Computed values

Task: estimate the LDA result for a (101̄1)-oriented rhombohedral Ti₇Cr₆ surface (space group R3̄m, no. 166) (12.3 Å thick).
Answer: WF 3.65 eV

Q: What does HISS+SOC give for the (010) surface of BaLaAgS3 (space group P21/m) (8.5 Å film)?
A: The CBM depth below vacuum is 2.33 eV.

Q: What does PBEsol give for substitutional Fe on the Co site (next to 5 Si and 3 V) in rhombohedral VCo₂Si₃ (space group R3m, no. 160) (1/8 substitution)?
A: The DOS near EF (about ±0.4 eV) is 0.578 states/eV per atom.

Q: What does HSE06 give for the neutral Pd vacancy in tetragonal SrPd₄Si₂ (space group P4₂/mnm, no. 136) (simulation box of 28 atoms)?
A: The DOS near EF (about ±0.4 eV) is 0.374 states/eV per atom.

Task: estimate the optB88-vdW result for a neutral Ru-on-Pt antisite (5-fold site) in Ca2RuPt3Si4 (space group P-4m2) (30-atom cell, from the pure elements).
Answer: formation energy 1.20 eV

Q: What does HISS+SOC give for a (101̄1)-oriented A-type lanthanum oxide surface (5.9 Å thick)?
A: The CBM depth below vacuum is 0.94 eV.
In experiments on La2O3 (P-3m1), the electron affinity is 1.9 eV.

Task: estimate the vdW-DF-cx result for substitutional Hf on the Bi site in trigonal SrBi₂O₆ (space group P3̄1m, no. 162) (1/6 substitution).
Answer: M_tot per cell 1 μB and maximum local spin moment 0.121 μB

Task: estimate the r2SCAN+D3(BJ) result for the neutral Zn vacancy (next to 1 S, 1 Se and 2 Te) in orthorhombic ordered ZnS₀.₁₂₅Se₀.₁₂₅Te₀.₇₅ (space group Pmm2, no. 25) (simulation box of 32 atoms).
Answer: calculated largest gap near EF 1.825 eV and calculated energy separation between the highest filled and lowest empty states 0.000 eV